DFT results

monoclinic FeOBr (space group P2/c) by r²SCAN+rVV10 -> net moment 0.00 μB per atom
monoclinic CoNi (space group C2/m) by optB86b-vdW -> net moment 1.15 μB per atom [lab value: Co0.5Ni0.5 (alloy, Fm-3m): saturation moment per atom = 1.14 μB]